First-principles data

Calculations on the reaction H2O2* → OOH* + H* on Ir(111) precovered with 7.8 CO per nm² (1.03 nm² cell) with rev-vdW-DF2 (remark: this method missed its lab check on clean surfaces' barriers; the layer rearranges into a higher form than its reference, and a lower one may exist; any barrier to entering the layer is left out) yield an energy of the transition state relative to the gas-phase reactant of 0.18 eV.
Calculations on the reaction Ni(iPr-dad)2* → Ni(CH3CH(CH3)NCHCHNC(CH3)CH3)(iPr-dad)* + H* on Ni/Si-terminated NiSi(111) precovered with 2.6 Si per nm² (1.54 nm² cell, iPr-dad: 1,4-diisopropyl-1,4-diazabutadiene) with RPBE//rev-vdW-DF2 (remark: DFT didn't follow the whole path) yield an energy of the transition state relative to the gas-phase reactant of 1.33 eV.
Calculations on the surface step Ru(acac)3* → Ru(CH3C(O)CHC(CH2)O)(acac)2* + H* on a slab of Ru(10-15) carrying 5.9 preadsorbed CO per nm² (1.69 nm² cell, acac: acetylacetonate) with RPBE//rev-vdW-DF2 (remark: any barrier to entering the layer is left out) yield an energy of the transition state relative to the gas-phase reactant of 2.44 eV.
Calculations on the reaction Rh(acac)(cod)* → Rh(cyclo[CH2CH2CHCHCH2CHCHCH])(acac)* + H* on Rh(111) precovered with 4.5 C2H5 per nm² (1.57 nm² cell, acac: acetylacetonate, cod: 1,5-cyclooctadiene) with r2SCAN+rVV10//rev-vdW-DF2 (remark: the same calculation in rev-vdW-DF2 missed its lab check on clean surfaces' barriers; any barrier to entering the layer is left out; the slab's lower magnetic state isn't used) yield an energy of the transition state relative to the gas-phase reactant of -0.23 eV.
With optB88-vdW//rev-vdW-DF2, we obtain for Al(CH3)2Cl* dissociation to Al(CH3)Cl* + CH3* on Ni-precovered NiAl(110) (Al/Ni termination, 22.4 Ni adatoms nm⁻²) (supercell area of 0.94 nm²) (remark: the same calculation in rev-vdW-DF2 missed its lab check on clean surfaces' barriers; the surface itself rearranges) an energy of the transition state relative to the gas-phase reactant of -2.22 eV and an energy of the transition state less that on the clean surface, both relative to the gas of -1.30 eV.
With RPBE//rev-vdW-DF2, we obtain for the reaction ScCp3* → Sc(cyclo[CCHCHCHCH])Cp2* + H* on Al/Sc-terminated Al3Sc(111) precovered with 2.5 CH3CH(CH2)CH3 per nm² (2.03 nm² cell) (remark: any barrier to entering the layer is left out) an energy of the transition state relative to the gas-phase reactant of 1.70 eV.
Calculations on H2O(ads) → OH(ads) + H(ads) on Mo(110) at a Cl precoverage of 5.3 nm⁻² (supercell area of 1.12 nm²) with optB88-vdW//rev-vdW-DF2 (remark: the same calculation in rev-vdW-DF2 missed its lab check on clean surfaces' barriers; any barrier to entering the layer is left out) yield an energy of the transition state relative to the gas-phase reactant of 0.17 eV.
With rev-vdW-DF2, we obtain for the reaction CoCp(CO)2* → Co(cyclo[CCHCHCHCH])(CO)2* + H* on Co/Si-terminated CoSi(100) precovered with 6.4 Cl per nm² (supercell area of 1.56 nm²) (remark: this method missed its lab check on clean surfaces' barriers; any barrier to entering the layer is left out) an energy of the transition state relative to the gas-phase reactant of -0.56 eV.